Compound; Space group; Case; Functional; Remark; Result
orthorhombic S2Sc2Te; Immm, orthorhombic; -; TPSSh; -; calculated band-gap energy 1.47 eV
tetragonal Ag2CaSe4Sn; I-42m, tetragonal; -; DD-RSH-CAM; -; calculated band-gap energy 1.82 eV
trigonal C5Si4Ta; P3m1, trigonal; -; DFT-r2SCAN; -; formation enthalpy -0.19 eV per atom
hexagonal B2CeCo3; P6/mmm, hexagonal; +3% biaxial strain in the (0001) plane; DFT-PBEsol; -; "electronic density of states near the Fermi level (within about 0.2 eV) 0.728 states/eV per atom; E_strain 17.69 meV per atom; average in-plane stress (tensile positive) 7.742 GPa"
hexagonal Co3FeNi3; P63/m, hexagonal; -3.6% biaxial strain in the (0001) plane, other dimensions held; DFT-r2SCAN; -; calculated band-gap energy 0.00 eV
triclinic C16H22Br6F2Sb2Sn; P-1, triclinic; -; rVV10; -; lowest optical-branch frequency at the BZ center (negative for an imaginary mode) 27.88 cm^-1
MnNi2Zn; R-3m; -; MACE-MPA-0 (machine-learned potential); not the ground state; mean atomic volume 12.2 Å^3/atom
monoclinic Pd5Pt2; C2/m, monoclinic; -1% biaxial strain in the (001) plane; DFT-PBEsol; -; "electronic density of states near the Fermi level (within about 0.2 eV) 1.902 states/eV per atom; E_strain 2.204 meV per atom; average in-plane stress (tensile positive) -2.451 GPa"